r2SCAN+rVV10 run on uncovered, distorted (100) face of TaN in its cubic phase, surface N atom (bonded to 4 Ta, and to Si of the adsorbate; 0.4 Å above the adsorbate-free surface's top heavy atom) beside reacted SiMe3(NMe2) (split into C3H9Si (on N) and C2H6N (on Ta)), adsorbate coverage of 0.65 per nm² (remark: the thin slab distorts; the surface is metastable, as it has a lower form; other products may be lower) finished: distance from N to its nearest bonded Ta neighbour = 2.21 Å, largest bond length d(N–Ta) = 2.38 Å, bond length between surface N and adsorbate Si = 1.77 Å